Cd$_{3}$Hg$_{3}$S$_{5}$Te (P3m1, #156) by PET-OMat-S (machine-learned potential) -> lowest optical-branch frequency at the BZ center (negative for an imaginary mode) 19.24 cm-1
W2TiRuO8 (P2/m) by SevenNet-l3i5 (machine-learned potential) (remark: doubtful: it relaxed to a cell whose proportions differ from the given one's by over 8%) -> mean atomic volume 11.4 Å³/atom
KBiO2 (R-3m) by DFT-r2SCAN -> direction-averaged hole mass m$_{h}$ (harmonic mean) 2.057 mₑ
intermetallic LiLaAg$_{2}$ (P4/mmm, #123), +1.6% axial strain in the [110] direction by PW91 -> DOS near E$_{F}$ (about ±0.2 eV) 0.667 states/eV per atom, Fermi velocity averaged over the Fermi surface 5.144 10⁵ m/s, strain energy 0.515 meV per atom, axial stress under uniaxial loading (tensile positive) 0.483 GPa
B2 ErZn (Pm-3m, #221) by PET-OMat-S (machine-learned potential) (remark: not the ground state) -> v$_{L}$ (polycrystal) 3.441 km s⁻¹, transverse sound velocity v$_{t}$ of the polycrystalline aggregate 1.936 km s⁻¹, θ$_{D}$ from the mean sound velocity 228.6 K
Sn2Ge3S5 (C2/m) by PBE+rVV10L -> theoretical band gap E$_{g}$ 0.00 eV
Mg4SSe3 (Pm), -1.2% uniaxial strain along [001] by DFT-PBEsol -> strain energy 0.493 meV per atom, axial stress under uniaxial loading (tensile positive) -0.506 GPa
ordered Sc$_{0.5}$Al$_{0.5}$N (P4/mmm, #123) by SevenNet-0 (machine-learned potential) -> mean atomic volume 10.1 Å³/atom